Calculated properties

[r2SCAN+rVV10] cubic NiMnSb (100)/tetragonal CoPt (001) junction: work per unit area to separate the interface into two free surfaces = 3.30 J m-2, shortest nearest-neighbour distance across the interface = 2.30 Å, CPD = -0.515 eV
[r2SCAN+rVV10 with HSE06 band edges] cubic SrO (100)/cubic BaSnO3 (100) heterointerface: valence band discontinuity ΔEv (positive if higher in SrO) = -0.756 eV, conduction band discontinuity ΔEc (positive if higher in SrO) = 1.43 eV
[r²SCAN] Zn(C3H2O2N3)(HCO2) (No. 29): crystal density = 2.07 g/cm³, decomposition energy ΔEd (compound minus competing phases) = 375 meV per atom, E_coh = 4.72 eV/atom
[r2SCAN+rVV10] Fm-3m TiN(100) on P63/mmc AgCoO2(10-10): shortest nearest-neighbour distance across the interface = 1.85 Å, interfacial dipole = -1.83 eV
[r2SCAN+rVV10] trigonal PtS2 (0001)/trigonal SrSb2O6 (11-20) junction: work per unit area to separate the interface into two free surfaces = 0.350 J m-2, shortest nearest-neighbour distance across the interface = 2.84 Å, interfacial dipole = -0.192 eV
[r2SCAN+rVV10] trigonal HfS2 (0001)/cubic Cs2SnCl6 (111) junction: work per unit area to separate the interface into two free surfaces = 0.253 J m-2, shortest nearest-neighbour distance across the interface = 3.75 Å, interfacial dipole = 0.180 eV
[r2SCAN+rVV10] rhombohedral IrF3 (10-14)/cubic HfO2 (110) junction: work per unit area to separate the interface into two free surfaces = 3.18 J m-2, shortest nearest-neighbour distance across the interface = 2.02 Å, interfacial dipole = 2.61 eV
[r2SCAN+rVV10 with HSE06 band edges] tetragonal ZnSiAs2 (110)/cubic GaAs (110) heterointerface: valence band discontinuity ΔEv (positive if higher in ZnSiAs2) = -0.164 eV, conduction band discontinuity ΔEc (positive if higher in ZnSiAs2) = 0.224 eV
[r2SCAN+rVV10] Fm-3m NbC(100) on P4132 Mo3Al2C(100): work per unit area to separate the interface into two free surfaces = 3.48 J m-2, shortest nearest-neighbour distance across the interface = 1.43 Å, CPD = -0.583 eV
[r²SCAN] Ge5La8Rh (No. 82): cell volume per atom = 29.1 Å^3/atom
[HSE] Al2GaInO6 (No. 15): calculated energy gap = 3.54 eV
[r2SCAN+rVV10] film of Pd (111) on SnO2 (101) (remark: this method failed a lab check: a work of adhesion's change between two substrates): reversible work per unit area to separate the interface into two free surfaces = 1.72 J m-2, adhesion energy Wad (capped at twice the metal's surface energy) = 1.72 J m-2, Young–Dupré contact angle = 95.2 deg